Compound  Case  Method  Remark  log10 of the reaction rate per bond in 1/s from the Eyring equation at 80 °C with 1 M etchant
attack of OH⁻ on Si(OH)F2-CH2SiH3 (a cluster representing SiC or SiCO) with Si–C cleavage in water  3 additional explicit H₂O, etchant at 1 mol L⁻¹, associative reaction path  PBE0-D3(BJ)/SMD//B3LYP-D4  this method missed its lab check; the change with temperature is unreliable  -4.9